The (101) surface of Hf5Te4 in I4/m (10.5 Å film) was studied in r²SCAN, where its specific surface energy equals 1.17 J m-2.

CoGe₂Ti(1 0 0) surface in P4/nmm (3.7 Å film) was studied in PET-OMat-S (machine-learned potential), where its specific surface energy equals 1.24 J m-2.

Within r2SCAN+SOC, C₂Nb₃(0001) surface in R-3c (12.5 Å film) is found to have a specific surface energy of 3.34 J m-2.

FeGaV(1 1 0) surface in I4mm (18.1 Å film) was studied in HSE03 (remark: doubtful: it includes the strain energy of another functional's geometry), where its specific surface energy equals 1.91 J m-2.

Within r²SCAN, Mn₂RuSn(1 1 0) surface in F-43m (4.3 Å film) (remark: doubtful: it includes the strain energy of another functional's geometry) is found to have a specific surface energy of 1.04 J m-2.

Within PET-OMat-S (machine-learned potential), the (110) surface of Hf3TaFe4 in P4/mmm (6.5 Å film) is found to have a specific surface energy of 2.17 J m-2.

Within PBEsol, BaISbSr(11-20) surface in R3m (7.3 Å film) is found to have a specific surface energy of 0.57 J m-2.

The (100) surface of Sr2ZnPAs in P21/m (14.1 Å film) was studied in PET-MAD-S 1.6 (machine-learned potential), where its specific surface energy equals 0.43 J m-2.

Within PBEsol, AgBaZn₂(11-20) surface in R-3m (4.5 Å film) is found to have a specific surface energy of 0.75 J m-2.

Within PET-OMat-S (machine-learned potential), the (100) surface of Pd3Se in Cmcm (11.5 Å film) is found to have a specific surface energy of 1.16 J m-2.

Within HSE06, the (100) surface of Cd4HgSe5 in I-4m2 (6.5 Å film) is found to have a specific surface energy of 0.31 J m-2.

The (100) surface of YMnPdSi2 in I-4m2 (6.0 Å film) was studied in HSE06 (remark: doubtful: it includes the strain energy of another functional's geometry), where its specific surface energy equals 0.69 J m-2.